We ran MACE-MPA-0 (machine-learned potential) on Na3TaS4 (I-42m) and found that its arithmetic mean of the Voigt and Reuss shear moduli is 7.05 GPa, its aggregate Young's modulus Y (VRH) is 19.08 GPa, its C11 is 28.70 GPa, its C12 is 17.80 GPa, its C13 is 18.06 GPa and its C33 is 29.42 GPa.